Calculated properties

Q: What does DFT (r2SCAN) give for Ho₃WB₇ (#63)?
A: The reflectance at 450 nm is 42 %, the reflectance at 550 nm is 42 %, the reflectance at 633 nm is 41 % and the reflectance at 650 nm is 41 %.

Q: What does DFT (r2SCAN) give for CaMgNi3B (P6/mmm)?
A: The reflectance at 450 nm is 49 %, the reflectance at 550 nm is 56 %, the reflectance at 633 nm is 58 % and the reflectance at 650 nm is 58 %.